First-principles data

## beta-Ga2O3 in C2/m
DFT (PBE) results
minimum distance from Ga to any other atom: 1.858 Å

## GaAlN<sub>2</sub> in Pm
DFT (PBE) results
minimum distance from Ga to any other atom: 1.954 Å

## ScGaO<sub>3</sub> in C2/m
DFT (r2SCAN) results
minimum distance from Ga to any other atom: 1.858 Å